Calculated properties

Q: What does ωB97M-V/C-PCM//B3LYP-D4 give for the Ge–O cleavage reaction GeF3–OSi(OH)3 + H2O2 in water (germanium silicate cluster model, O–O bond unbroken) (3 added explicit waters, c(etchant) = 1 mol/L, associative path instead of the lowest path located) (remark: this method missed its lab check; rough, as a constrained structure stands in for a saddle)?
A: The ΔG‡(25 °C, largest rise from reactants or any earlier minimum) is 49.1 kJ mol⁻¹.

Q: What does ωB97M-V/SMD//B3LYP-D4 give for the oxidation of the Si–Si bond in the silicon cluster model SiH(SiH3)F-SiH3 by HO2⁻ in aqueous solution (multistep oxidation in 1 M etchant with 3 extra explicit solvent waters) (remark: this method missed its lab check; another of the molecules may react from a side branch more easily)?
A: The ΔG‡(25 °C, largest rise from reactants or any earlier minimum) is 32.9 kJ mol⁻¹ and the log10 of the per-bond transition state theory rate in s⁻¹ at 25 °C in 1 M etchant is 7.0.

Task: estimate the PBE0-D3(BJ)/SMD//B3LYP-D4 result for the aqueous cleavage of the Ge-H bond of GeH2(GeH3)-H (a cluster model of germanium) by NH2O⁻ (3 further explicit waters, etchant at 1 mol/L, associative path) (remark: this method missed its lab check; ωB97M-V's barriers for Ge and SiGe are far above those from measured etch rates).
Answer: ΔG‡(25 °C, largest rise from reactants or any earlier minimum) 123.2 kJ mol⁻¹ and log10 of the per-bond transition state theory rate in s⁻¹ at 25 °C in 1 M etchant -8.8

Q: What does LC-ωPBE-D3(BJ)/SMD//B3LYP-D4 give for the aqueous cleavage of the Zn-O bond of Zn(OH)(H2O)2-OZn(OH)(H2O)2 (a cluster model of an oxide of In, Ga, Zn or Sn, such as IGZO or ITO) by NH2OH (by its O) (extra explicit waters: 3, etchant: 1 M, path: new group binds to the metal first) (remark: this method missed its lab check; the metal has fewer neighbors than in many solids, so may react far more easily than its film; the metal may hold too few waters; ωB97M-V's barriers on metals are below measured ones; forms with a further bridge, which can be much lower, were left out)?
A: The overall free-energy barrier ΔG‡ (25 °C, largest climb from the reactants or any earlier minimum, even an off-pathway one) is 34.2 kJ mol⁻¹ and the log10 of the per-bond transition state theory rate in s⁻¹ at 25 °C in 1 M etchant is 6.8.

Q: What does r2SCAN-D4/SMD//B3LYP-D4 give for the cleavage of the Si–Cl bond in Si(SiH3)3–Cl (a cluster model of halogen-etched silicon) by NH3 in aqueous solution (microsolvated by 3 extra waters, 1 mol/L etchant, associative route) (remark: this method missed its lab check; rough, as its top isn't a saddle)?
A: The ΔG‡(25 °C, largest rise from reactants or any earlier minimum) is 45.1 kJ mol⁻¹ and the log10 of the per-bond transition state theory rate in s⁻¹ at 25 °C in 1 M etchant is 4.9.

Q: What does LC-ωPBE-D3(BJ)/SMD//B3LYP-D4 give for the oxidation of the Si–Ge bond in the SiGe cluster model SiH2(GeH3)-GeH3 by H2O2 in aqueous solution (with 1 more explicit water and 1 M etchant, oxidation in one step) (remark: this method missed its lab check; ωB97M-V's barriers for Ge and SiGe are far above those from measured etch rates)?
A: The ΔG‡(25 °C, largest rise from reactants or any earlier minimum) is 149.7 kJ mol⁻¹ and the log10 of the per-bond transition state theory rate in s⁻¹ at 25 °C in 1 M etchant is -13.4.

Task: estimate the ωB97M-V/SMD//B3LYP-D4 result for F⁻-induced W–O bond scission in the WO3 model cluster WO2(OH)-OWO2OH in water (extra explicit waters: 4, etchant: 1 M, path: new group binds to the metal first) (remark: this method missed its lab check; the metal has fewer neighbors than in many solids, so may react far more easily than its film; the metal may hold too few waters; ωB97M-V's barriers on metals are below measured ones; forms with a further bridge, which can be much lower, were left out).
Answer: ΔG‡(25 °C, largest rise from reactants or any earlier minimum) 42.3 kJ mol⁻¹ and log10 of the per-bond transition state theory rate in s⁻¹ at 25 °C in 1 M etchant 5.4

Task: estimate the LC-ωPBE-D3(BJ)/SMD//B3LYP-D4 result for the aqueous oxidation of the Si-Si bond of Si(OH)-Si at a corner of a ten-atom cage cut from silicon and capped with H, as on a (111) face (a cluster model of silicon) by peracetic acid with HF (3 further explicit waters, etchant at 1 mol/L, its parts already together, an alternative to the lowest path found, one-step oxidation) (remark: this method missed its lab check).
Answer: ΔG‡(25 °C, largest rise from reactants or any earlier minimum) 111.1 kJ mol⁻¹

Task: estimate the ωB97M-V/C-PCM//B3LYP-D4 result for F⁻-induced Sn–O bond scission in the SnO2 model cluster SnF3-OSn(OH)3 in water (alternative path (not the lowest found) with the incoming ligand adding to the metal first, 3 extra explicit waters, 1 M etchant) (remark: this method missed its lab check; the metal has fewer neighbors than in many solids, so may react far more easily than its film; the metal may hold too few waters; ωB97M-V's barriers on metals are below measured ones; forms with a further bridge, which can be much lower, were left out).
Answer: ΔG‡(25 °C, largest rise from reactants or any earlier minimum) 95.7 kJ mol⁻¹

Q: What does ωB97M-V/SMD//B3LYP-D4 give for the aqueous cleavage of the Hf-O bond of Hf(OH)3-OHf(OH)3 (a cluster model of HfO2) by HF (4 further explicit waters, etchant at 1 mol/L, a path on which the metal first binds the new group) (remark: this method missed its lab check; the metal has fewer neighbors than in many solids, so may react far more easily than its film; the metal may hold too few waters; ωB97M-V's barriers on metals are below measured ones; forms with a further bridge, which can be much lower, were left out)?
A: The ΔG‡(25 °C, largest rise from reactants or any earlier minimum) is 55.3 kJ mol⁻¹ and the log10 of the per-bond transition state theory rate in s⁻¹ at 25 °C in 1 M etchant is 3.1.

Task: estimate the ωB97M-V/C-PCM//B3LYP-D4 result for Ge(OGeH3)2(OH)–OGeH3 + H3O⁺(aq) (Ge–O acid hydrolysis, GeO2 cluster model) (3 added explicit waters, c(etchant) = 1 mol/L, associative path instead of the lowest path located) (remark: this method missed its lab check; probably too high, as the hydronium must stay beside the bond).
Answer: ΔG‡(25 °C, largest rise from reactants or any earlier minimum) 53.2 kJ mol⁻¹

Q: What does PBE0-D3(BJ)/SMD//B3LYP-D4 give for Si-C bond oxidation of the low-k SiCOH model cluster Si(OH)2F-CH3 by aqueous H2O2/F⁻ (1 mol dm⁻³ preassociated etchant, 3 further water molecules treated explicitly, oxidation in more than one elementary step) (remark: this method missed its lab check)?
A: The ΔG‡(25 °C, largest rise from reactants or any earlier minimum) is 129.1 kJ mol⁻¹ and the log10 of the reaction rate per bond in 1/s from the Eyring equation at 25 °C with the preassociated etchant complex at 1 M is -9.8.